Computed values

Calculations on a spinel Ga<sub>2</sub>MgO<sub>4</sub>(110) slab (Fd-3m) with r2SCAN meta-GGA yield a surface energy σ of 1.7 J m⁻².
With r2SCAN meta-GGA, we obtain for a rhombohedral Ca<sub>2</sub>AsI(0001) slab (R-3m) a surface energy σ of 0.3 J m⁻².